Calculated properties

[r²SCAN] SiC (P6₃mc, #186), 4H phase, stretched in the [2-1-13] direction, transverse and shear stresses relaxed: small-strain Young's modulus = 523 GPa
[r²SCAN] Al (Fm-3m, #225), under [111] uniaxial tensile stress: small-strain Young's modulus = 124 GPa
[r²SCAN] Ta (Im-3m, #229), under [111] uniaxial tensile stress: small-strain Young's modulus = 196 GPa
[r²SCAN] CdTe (F-43m, #216), under [110] uniaxial tensile stress: small-strain Young's modulus = 40 GPa
[r²SCAN] SiO2 (P3121), α-quartz structure, in tension along [10-10], other stresses relaxed: small-strain Young's modulus = 76 GPa
[r²SCAN] Si (Fd-3m), in tension along [221], other stresses relaxed: small-strain Young's modulus = 184 GPa
[r2SCAN+rVV10] C (P6₃/mmc, #194), graphite-type structure, uniaxial tension along [2-1-10], all other stress components relaxed: small-strain Young's modulus = 1077 GPa
[r²SCAN] HfO₂ (P2₁/c, #14), tensile loading ∥ [101], lateral and shear stresses relaxed, baddeleyite structure, a < b < c, monoclinic angle β = 100°: small-strain Young's modulus = 270 GPa